Q: What does B2GP-PLYP-D3(BJ)//ωB97X-D3(BJ) give for the reaction OsOF3(g) + e⁻ → OsOF2⁺(g) + F⁻(g) + e⁻ (remark: not checked against measurements)?
A: The thermodynamic threshold (T = 0 K) is 10.06 eV.

Task: estimate the r2SCAN-D4//ωB97X-D3(BJ) result for the reaction RhF6(g) + e⁻ → RhF5⁻(g) + F(g) (remark: not checked against measurements).
Answer: thermodynamic threshold (T = 0 K) -2.43 eV

Q: What does PBE0-D3(BJ)//ωB97X-D3(BJ) give for the reaction TeH(CF3)(g) + e⁻ → Te(CF3)⁺(g) + H⁻(g) + e⁻ (remark: not checked against measurements)?
A: The thermodynamic threshold (T = 0 K) is 11.28 eV.

Q: What does r2SCAN-D4//ωB97X-D3(BJ) give for the gas-phase dissociative ionization e⁻ + SiH3(OPh) → SiH3 + OPh⁺ + 2 e⁻ (remark: not checked against measurements)?
A: The thermodynamic threshold (T = 0 K) is 12.39 eV.

Q: What does CCSD(T)//ωB97X-D3(BJ) give for the reaction WHCl(g) + e⁻ → WCl⁻(g) + H(g) (remark: not checked against measurements)?
A: The thermodynamic threshold (T = 0 K) is 1.29 eV.

Q: What does B2GP-PLYP-D3(BJ)//ωB97X-D3(BJ) give for Be–S bond cleavage on electron attachment to gas-phase BeS giving S⁻ and neutral Be (remark: not checked against measurements)?
A: The thermodynamic threshold (T = 0 K) is 1.26 eV.

Q: What does ωB97M-V//ωB97X-D3(BJ) give for the gas-phase dissociative electron attachment e⁻ + MoCpMe → MoCp⁻ + CH3 (remark: not checked against measurements)?
A: The thermodynamic threshold (T = 0 K) is 2.09 eV.

Q: What does ωB97M-V//ωB97X-D3(BJ) give for the reaction PbF2(g) + e⁻ → PbF⁻(g) + F(g) (remark: not checked against measurements)?
A: The thermodynamic threshold (T = 0 K) is 3.49 eV.

Q: What does CCSD(T)//ωB97X-D3(BJ) give for the gas-phase dissociative ionization e⁻ + tBuNH2 → tBu + NH2⁺ + 2 e⁻ (parent molecule: tert-butylamine)?
A: The thermodynamic threshold (T = 0 K) is 14.75 eV.

Q: What does CCSD(T)//ωB97X-D3(BJ) give for the gas-phase dissociative ionization e⁻ + Al(tBu)2 → Al(tBu)⁺ + tBu + 2 e⁻ (remark: not checked against measurements)?
A: The thermodynamic threshold (T = 0 K) is 8.48 eV.

Q: What does r2SCAN-D4//ωB97X-D3(BJ) give for the electron-induced loss of a singly charged chlorine cation from gas-phase ICl2 leaving neutral ICl and 2 free electrons (remark: not checked against measurements)?
A: The thermodynamic threshold (T = 0 K) is 14.30 eV.

Task: estimate the B2GP-PLYP-D3(BJ)//ωB97X-D3(BJ) result for the gas-phase ion-pair formation e⁻ + SnH2(OMe2) → SnH(OMe2)⁺ + H⁻ + e⁻ (remark: not checked against measurements).
Answer: thermodynamic threshold (T = 0 K) 8.04 eV

Task: estimate the r2SCAN-D4//ωB97X-D3(BJ) result for the gas-phase dissociative electron attachment e⁻ + SnEtCl2 → SnCl2 + C2H5⁻ (remark: not checked against measurements).
Answer: thermodynamic threshold (T = 0 K) 1.25 eV

Q: What does CCSD(T)//ωB97X-D3(BJ) give for the reaction GaHCl2(g) + e⁻ → GaHCl⁻(g) + Cl(g) (remark: not checked against measurements)?
A: The thermodynamic threshold (T = 0 K) is 2.37 eV.

Q: What does B2GP-PLYP-D3(BJ)//ωB97X-D3(BJ) give for the gas-phase dissociative electron attachment e⁻ + SiMe2F → SiMe2 + F⁻ (remark: not checked against measurements)?
A: The thermodynamic threshold (T = 0 K) is 2.20 eV.

Q: What does B2GP-PLYP-D3(BJ)//ωB97X-D3(BJ) give for the gas-phase dissociative ionization e⁻ + ZrCl4(py) → ZrCl3(py)⁺ + Cl + 2 e⁻ (py: pyridine) (remark: not checked against measurements)?
A: The thermodynamic threshold (T = 0 K) is 10.34 eV.

Task: estimate the PBE0-D3(BJ)//ωB97X-D3(BJ) result for the dissociation of an isolated TaOF molecule into TaO and F⁻ upon capture of a free electron (remark: not checked against measurements).
Answer: thermodynamic threshold (T = 0 K) 2.72 eV

Q: What does ωB97M-V//ωB97X-D3(BJ) give for the dissociation of an isolated TiH2Cl molecule into TiH2 and Cl⁻ upon capture of a free electron (remark: not checked against measurements)?
A: The thermodynamic threshold (T = 0 K) is 1.07 eV.

Q: What does B2GP-PLYP-D3(BJ)//ωB97X-D3(BJ) give for the reaction S(O)H2(g) + e⁻ → S(O)H⁻(g) + H(g) (remark: not checked against measurements)?
A: The thermodynamic threshold (T = 0 K) is 1.12 eV.

Q: What does PBE0-D3(BJ)//ωB97X-D3(BJ) give for the gas-phase dissociative ionization e⁻ + AlMe(OMe)2 → Al(OMe)2⁺ + CH3 + 2 e⁻ (remark: not checked against measurements)?
A: The thermodynamic threshold (T = 0 K) is 10.41 eV.

Task: estimate the B2GP-PLYP-D3(BJ)//ωB97X-D3(BJ) result for Cl-atom loss on electron ionization of gaseous ClNO2 (products: NO2⁺ + Cl + 2 e⁻) (remark: not checked against measurements).
Answer: thermodynamic threshold (T = 0 K) 10.84 eV

Q: What does ωB97M-V//ωB97X-D3(BJ) give for the gas-phase dissociative ionization e⁻ + MoSCl4 → MoSCl3 + Cl⁺ + 2 e⁻ (remark: not checked against measurements)?
A: The thermodynamic threshold (T = 0 K) is 14.96 eV.

Q: What does CCSD(T)//ωB97X-D3(BJ) give for the electron-induced loss of a singly charged chlorine cation from gas-phase CCl2Br leaving neutral CClBr and 2 free electrons (remark: not checked against measurements)?
A: The thermodynamic threshold (T = 0 K) is 15.70 eV.

Q: What does r2SCAN-D4//ωB97X-D3(BJ) give for the gas-phase dissociative electron attachment e⁻ + AsFCl2 → AsFCl + Cl⁻ (remark: not checked against measurements)?
A: The thermodynamic threshold (T = 0 K) is -0.23 eV.